| Compound | Space group | Case | Theory | Remark | E_surf [J/m2] |
|---|---|---|---|---|---|
| ZrTaCN(1 1 0) | No. 123 | film thickness 9.0 Å | PBE | doubtful: it includes the strain energy of another functional's geometry | 1.41 |
| NiRu(1 0 1) | No. 123 | film thickness 6.4 Å | PBE | - | 2.02 |